According to r2SCAN, monoclinic MgB2O4 (magnesium metaborate) [#14] has a net moment of 0.00 μB per atom.
At the r2SCAN level, triclinic NbWCo2 [#2] (remark: the magnetic order is undecided) shows a net moment of 0.91 μB per atom.